[PBEsol on HSE06 geometries] Hf1 O4 Zr1 (Pc, monoclinic), hafnium-site manganese (Mn(Hf)), polar orthorhombic phase, Hf and Zr in alternate (001) planes, charge -1, spin 2, about C1 symmetry, nucleus: Zr with 7 O at 2.04 to 2.25 Å, 3.37 Å from the atom with the most spin (remark: hardly checked against measurements for such a metal; the isotropic part lacks core polarization): Zr-91 spin-dipolar hyperfine constant A_dip (A∥ = A_iso + 2A_dip) = -0.30 MHz
[HSE06] baddeleyite (ZrO₂), zirconium-site iridium (Ir(Zr)), charge -2, spin 1/2, about C1 symmetry, nucleus: Zr with 7 O at 2.06 to 2.29 Å and 1 Ir at 2.83 Å, 2.83 Å from the atom with the most spin (remark: hardly checked against measurements for such a metal; this charge is never the stable one; the isotropic part lacks core polarization): Zr-91 spin-dipolar hyperfine constant A_dip (A∥ = A_iso + 2A_dip) = 0.46 MHz